DFT results

Compound  Symmetry  Method  Result
half-Heusler TiPtGe  F-43m  r²SCAN  D_calc 9.97 g/cm^3; formation energy with respect to competing phases -232 meV/atom; cohesive energy E_c 5.72 eV/atom
ordered GeSe1.5S0.5  I4_1/acd, no. 142  r2SCAN+rVV10  magnetic moment 0.00 μB/atom